DFT results

With HSE12s, we obtain for a (1 0 0)-oriented surface of V-Mo compound V₅Mo₇ in C2/m, #12 (slab thickness = 12.9 Å) (remark: doubtful: it includes the strain energy of another functional's geometry) a surface energy of 3.2 J/m².
Calculations on a (0 1 0)-oriented surface of lanthanum indate in P2₁/m, #11 (slab thickness = 4.1 Å) with r²SCAN yield a surface energy of 0.9 J/m².
Calculations on a (0 0 1)-oriented surface of dinickel boride in Pnma, #62 (slab thickness = 9.3 Å) with PET-OMat-S (machine-learned potential) yield a surface energy of 2.2 J/m².
Calculations on a (112̄0)-oriented surface of Zr₄C₂SbS in P6̄m2, #187 (slab thickness = 8.5 Å) with r2SCAN+SOC (remark: doubtful: it includes the strain energy of another functional's geometry) yield a surface energy of 2.0 J/m².
With optPBE-vdW, we obtain for a (1 1 0)-oriented surface of Mn-Au-Ga compound MnAu₂Ga in Fm3̄m, #225 (slab thickness = 4.5 Å) (remark: doubtful: it includes the strain energy of another functional's geometry) a surface energy of 0.8 J/m².
Calculations on a (1 0 0)-oriented surface of ScAsTe in P4/nmm, #129 (slab thickness = 7.8 Å) with LDA (remark: doubtful: it includes the strain energy of another functional's geometry) yield a surface energy of 1.1 J/m².
With SevenNet-l3i5 (machine-learned potential), we obtain for the (111) surface of Ba6Sr2Pd in Fm-3m (14.4 Å film) a surface energy of 0.0 J/m².
With EAM (force field), we obtain for the (010) surface of W7Ag in Cmmm (11.1 Å film) a surface energy of 2.3 J/m².